Compound	Space group	Functional	Remark	ΔE_mix vs. I-4m2 YPdCdGe₂ and I-4m2 YPdHgGe₂ [meV per atom]
Cd1 Ge4 Hg1 Pd2 Y2	C222	optPBE-vdW	doubtful: the cell and its end members may not have kept one structure	1.843